According to r2SCAN meta-GGA, Mn12Zr in C2 has a bulk modulus of 67 GPa.

At the r2SCAN meta-GGA level, Ba2In2Sr in P-3m1 shows an E_form of -0.4 eV atom⁻¹.

According to r²SCAN+rVV10, RbReO2F4 in P-421m has an occupation n_4p per Rb atom of 6.0, an occupied Rb 4p band centre relative to the VBM of -7.04 eV, an occupation n_5d per Re atom of 3.7, an occupied Re 5d band centre relative to the VBM of -4.47 eV, an occupation n_2p per O atom of 4.5 and an occupied O 2p band centre relative to the VBM of -1.76 eV.

According to r²SCAN+rVV10, Sr5YS6 in C2/m has a DOS(EF) of 0.20 per eV per atom.